| Crystal | Space group | System | Theory | Remark | Result |
|---|---|---|---|---|---|
| MgZn5GeO8 | Immm | - | MACE-MPA-0 (machine-learned potential) | - | modulus of rigidity (Hill average) 56.30 GPa; Young's modulus (Voigt–Reuss–Hill average) 149.5 GPa; max. Γ phonon freq. (computed cell) 551.2 1/cm; excess enthalpy over a mechanical mixture of Fm-3m Mg6GeO8 and Fm-3m Zn6GeO8 -0.763 meV atom⁻¹; Hill-averaged Poisson ratio 0.328; longitudinal acoustic velocity (polycrystalline average) 6.197 km s⁻¹ |
| FH2MgRb | P4/mmm, #123 | uniaxially strained by +2.25% along [110] | PBEsol | without LO-TO splitting | maximum zone-center phonon frequency (no LO-TO splitting) 1054 1/cm |
| CrTi4 | I4/m, #87 | (001) in-plane biaxial strain of +1.5% | HSE06 | without LO-TO splitting | maximum zone-center phonon frequency (no LO-TO splitting) 298 1/cm |
| Au3Rh | Pm-3m, #221 | - | PET-OMat-S (machine-learned potential) | - | lowest q = 0 optical phonon frequency ν_opt (minus sign if imaginary) 86.96 1/cm |
| InGaAl2N4 | C2/m | at 2.5 GPa | AM05 | - | V/N 9.6 Å³/atom |
| CdCuTiZn | Pmmm, #47 | - | r²SCAN | - | calculated density 7.670 g cm⁻³; average distance from each atom to its closest neighbor 2.733 angstrom; cell length a 3.345 angstrom; length of lattice vector b 4.324 angstrom; unit-cell parameter c 4.329 angstrom; average nearest-neighbor distance at the 12-coordinate Cd site 2.843 angstrom |
| Y4CuAg3Sn2 | Cm | - | PBEsol | - | density of states within about 0.4 eV of the Fermi energy 0.678 states/eV per atom; max. Γ phonon freq. (computed cell) 190.8 1/cm |
| HgSTe3Zn3 | Amm2, #38 | - | PBEsol | doubtful: the gap is so narrow that the bands may be crossed or inverted | calculated Eg 0.12 eV |
| CH3Cl | Cmc21, #36 | under 6 GPa | PET-OMat-S+D3(BJ) (machine-learned potential) | - | lowest q = 0 optical phonon frequency ν_opt (minus sign if imaginary) 115.1 1/cm |
| BeHgZn2S4 | R3m | - | HSE06 | - | lowest q = 0 optical phonon frequency ν_opt (minus sign if imaginary) 32.61 1/cm |
| K4P2PdS8 | P-1, #2 | - | PBEsol | - | V/N 25.7 Å³/atom |
| CdI6Pb2 | P-31m, #162 | -2.25% equibiaxial strain in (0001), other strain components zero | DD-RSH-CAM | - | calculated min. direct gap 3.783 eV |